r2SCAN gives NaGaH₄ [No. 63] a heat of formation of -0.17 eV per atom.